DFT results

- intermetallic Ru₄Ir₅ (I4/mmm): r²SCAN asymmetry parameter η of the Ru EFG tensor 0.68
- Ni2PtCu (Cmmm): r²SCAN asymmetry parameter η of the Ni EFG tensor 0.38, main component Vzz of the EFG tensor at Pt -4.19 ×10²¹ V/m², asymmetry parameter η of the Pt EFG tensor 0.49